dried amorphous SiO2 surface exposing strained Si sites (free OH density 1.4 nm⁻²), reaction Si3H8 → SiH(SiH3)2* + H* (opening one of the surface's Si-O bonds), simulation cell cross-section 1.45 nm² by rev-vdW-DF2//r2SCAN+rVV10 (remark: not checked against measurements; one patch of a glass that a learned potential made; the slab has a lower form) => reaction energy from the separated reactants to the adsorbed products -1.60 eV
ferroelectric orthorhombic ZrO2, zirconium-site gold (Au_Zr), chemical potentials referenced to the elemental phases by HSE (remark: a hybrid suits this metal reservoir poorly; not checked against measurements) => defect formation energy of the -3 charge state for E_F at the valence band edge 20.66 eV
β-Si3N4(0001) with 6.0 NH2/nm² and 6.0 NH/nm², band of the C-H stretch of CH3 bonded to N (the 2nd highest in wavenumber of 3 such; one mode per cell) at the reacting site after the step N-H* + HfCp(NMe2)3 → N-Hf(C5H5)(NMe2)2* + HNMe2, supercell cross-section 1.5 nm² by GGA-PBEsol (remark: such values missed their lab check in r2SCAN+rVV10; the product may have lower forms) => wave number (harmonic) 3013 cm^-1
AlMe2Cl on the (111) face of bare Au, molecular adsorption, coverage 0.86 nm⁻² by vdW-DF2 (remark: the same calculation in r2SCAN+rVV10 missed its lab check; the real surface's reconstruction is left out) => E_ads (vs. ½ [AlMe2Cl]2) -0.06 eV
hydroxylated α-Al2O3(0001), with 15.3 bridging OH per nm², Si atom (bonded to 2 H, and to O of the surface) of intact adsorbed SiH2, coverage 0.73 per nm² by PBEsol ΔSCF on r2SCAN+rVV10 geometries (remark: its lab check passed, but had no case like this) => Si 2p3/2 BE (vs. E_vac of the adsorbate-free surface, one-point calibration to experiment) 104.22 eV
Al occupying one Hf lattice site in an orthorhombic-phase Hf0.5Zr0.5O2 stack with TiN(111) top and bottom electrodes and excess O at an areal density of 5.6 nm⁻², 6.3×10¹³ defects/cm² in orthorhombic Hf0.5Zr0.5O2, on a site with 7 O neighbors, 3.1 Å from the electrode's surface plane at interface 1 by LAK (remark: one site in one model; not checked against measurements) => formation energy at the electrode's Fermi level, against fcc Al and hcp Hf 0.69 eV
gaseous B(tBu)Cl2, name: (tert-butyl)dichloroborane by ωB97X-D3(BJ) => B–C distance (center to ligand) 1.577 angstrom, B–Cl distance (center to ligand) 1.754 angstrom, angle between the B–C and B–Cl bonds 122 °, chlorine–boron–chlorine angle 116 °
Ru(0001), with a quarter layer of O in hcp hollows (2×2), O atom (in O2Ru; bonded to Ru, and to Ru of the surface) of reacted RuO4 (split into O2Ru (on Ru) and 2 × O (on Ru)), coverage 0.99 per nm² by RPBE ΔSCF on r2SCAN+rVV10 geometries (remark: not checked against measurements; other products may be lower) => O 1s binding energy plus the adsorbate-free surface's work function minus the 1s binding energy of O bonded to Ru in gaseous RuO4 -4.24 eV